Simulation summary

harmonic transition-state theory on rev-vdW-DF2 run on step SiF4* → SiF3* + F* on Cl-precovered CsCl-type RuSi(110) (Ru/Si termination, 3.1 Cl nm⁻²), 0.97 nm² cell (remark: this method missed its lab check on clean surfaces' barriers; DFT didn't follow the whole path) finished: base-10 logarithm of the forward reaction rate constant in s⁻¹ at 200 °C = 3.2, base-10 logarithm of the forward reaction rate constant in s⁻¹ at 300 °C = 4.7, base-10 logarithm of the forward reaction rate constant in s⁻¹ at 400 °C = 5.8, log10 of the reverse rate coefficient in s⁻¹ per surface site at 300 °C, for unit coverages of the reacting species = 1.7, log10(s_r) at 300 °C, with s_r the reactive sticking coefficient without blocking by the layer = -8.2
harmonic transition-state theory on RPBE//rev-vdW-DF2 run on iodine loss from adsorbed SiClI (SiClI* → SiCl* + I*) on the Ni/Si-terminated NiSi(010) slab with bulk axes b < a < c finished: base-10 logarithm of the forward reaction rate constant in s⁻¹ at 200 °C = 10.3, base-10 logarithm of the forward reaction rate constant in s⁻¹ at 300 °C = 10.7, base-10 logarithm of the forward reaction rate constant in s⁻¹ at 400 °C = 11.0, log10 of the reverse rate coefficient in s⁻¹ per surface site at 300 °C, for unit coverages of the reacting species = 7.2
harmonic transition-state theory on r²SCAN+rVV10//rev-vdW-DF2 run on elementary step HN(CH3)2* → N(CH3)2* + H* on D0₂₃-type ZrAl3(110) with Al termination (remark: the same calculation in rev-vdW-DF2 missed its lab check on barriers) finished: base-10 logarithm of the forward reaction rate constant in s⁻¹ at 200 °C = 3.2, base-10 logarithm of the forward reaction rate constant in s⁻¹ at 300 °C = 5.0, base-10 logarithm of the forward reaction rate constant in s⁻¹ at 400 °C = 6.3, log10 of the reverse rate coefficient in s⁻¹ per surface site at 300 °C, for unit coverages of the reacting species = -1.5, log10 of the reactive uptake coefficient per gas-surface collision at T = 300 °C = -0.7
harmonic transition-state theory on optB88-vdW//rev-vdW-DF2 run on dissociation of adsorbed MoOCl4 into adsorbed MoCl4 and O on Zn-precovered Mo(110) (14.3 Zn atoms per nm²), 1.12 nm² cell (remark: the same calculation in rev-vdW-DF2 missed its lab check on clean surfaces' barriers; only an estimate, as no saddle converged; may be too fast, as any rise to the separated fragments isn't counted) finished: base-10 logarithm of the forward reaction rate constant in s⁻¹ at 200 °C = -3.9, base-10 logarithm of the forward reaction rate constant in s⁻¹ at 300 °C = -1.0, base-10 logarithm of the forward reaction rate constant in s⁻¹ at 400 °C = 1.1, log10 of the reactive uptake coefficient per gas-surface collision at T = 300 °C = 0.0